Simulation summary

Calculations on the reaction O-H* + O-Zr(NMe2)3* → (O)2Zr(NMe2)2* + HNMe2 (later ligand exchange; following O-H* + Zr(NMe2)4 → O-Zr(NMe2)3* + HNMe2; the grafted Zr is bonded to one O of the surface) on amorphous SiO2 with 4.1 OH per nm² (1.45 nm² cell) with r²SCAN+rVV10 (remark: one patch of a glass that a learned potential made) yield a H-N distance at the transition state (a bond that the reaction forms) of 1.45 Å, a Zr-O distance at the transition state (a bond that the reaction forms) of 2.94 Å, a O-H distance at the transition state (a bond that the reaction breaks) of 1.09 Å, a Zr-N distance at the transition state (a bond that the reaction breaks) of 2.15 Å and a lower bound on the transition state's imaginary frequency of 157 cm-1. With r²SCAN+rVV10, we obtain for the reaction C6H6N* + H2 → aniline + H* at a full inhibitor layer of aniline (bound by aniline → C6H6N* + ½ H2; 4.5 per nm²) on bare TiN(100) surface (1.78 nm² of surface per supercell) a H-N distance at the transition state (a bond that the reaction forms) of 1.38 Å, a H-H distance at the transition state (a bond that the reaction breaks) of 0.97 Å, a N-Ti distance at the transition state (a bond that the reaction breaks) of 2.12 Å, a lower bound on the transition state's imaginary frequency of 949 cm-1 and a zero-point correction to the transition-state energy (relative to the separated reactants) of 0.12 eV.